Computed values

According to PBEsol ΔSCF on r²SCAN+rVV10 geometries, a Hf atom (bonded to 4 N, and to O of the surface) of intact adsorbed Hf(NMe2)4 on a-HfO<sub>2</sub> (6.7 OH/nm²) (surface coverage 0.84 nm⁻²) (remark: its lab check passed, but had no case like this; one small patch, and a learned potential made the glass; its calibration, in a metal, may not carry over; at best metastable, as a reacted form is lower; a bond of the surface opens; less sure for a transition metal in a compound) has a core-level Hf 4f7/2 binding energy (from the vacuum level of the adsorbate-free surface, calibrated to one measured line) of 19.75 eV.
At the PBEsol ΔSCF on r²SCAN+rVV10 geometries level, a Hf atom (in C12H33HfN4; bonded to 4 N, and to O of the surface) of reacted Hf(NEtMe)4 (turned into C12H33HfN4 (with H from the slab, on O)) on α-quartz SiO2(0001) with 9.7 geminal silanols per nm² (coverage 0.70 per nm²) (remark: its lab check passed, but had no case like this; its calibration, in a metal, may not carry over; other products may be lower; less sure for a transition metal in a compound) shows a core-level Hf 4f7/2 binding energy (from the vacuum level of the adsorbate-free surface, calibrated to one measured line) of 20.28 eV.